First-principles data

Q: What does DFT-r2SCAN give for AlGaNAs in Pmm2?
A: The density of states within about 0.2 eV of the Fermi level is 0.122 states/eV per atom, the Drude plasma energy (mean over directions) is 2.149 eV and the resistivity times mean free path, ρλ (mean over directions) is 52.17 10⁻¹⁶ Ω m².

Q: What does DFT-PBEsol give for cubic ZrCu₂Al in Fm-3m, no. 225 (same cell size and shape as ZrCu₂In)?
A: The density of states within about 0.2 eV of the Fermi level is 0.340 states/eV per atom and the mean Fermi velocity is 6.814 10⁵ m/s.

Q: What does SevenNet-l3i5 (machine-learned potential) give for trigonal YScAlN₃ in P3m1, no. 156?
A: The volume is 12 Å³/atom.

Task: estimate the DFT-PBEsol result for cubic zinc sulphide.
Answer: bulk modulus 80 GPa
When it is measured, the bulk modulus is 76.5 GPa (cubic, single crystal, 293 K, from single-crystal elastic constants).

Q: What does rev-vdW-DF2 give for ScAlN2 in P3m1?
A: The volume is 12 Å³/atom.

Q: What does DFT-PBEsol give for tetragonal Ca₂MoWO₈ in I-4, no. 82?
A: The birefringence (extraordinary less ordinary index) is 0.019.

Task: estimate the HSE06@PBE result for LiZnF3 in Pm-3m.
Answer: calculated band gap 5.6 eV

Q: What does DFT-PBEsol give for O3-NaScO₂?
A: The bulk modulus is 111 GPa.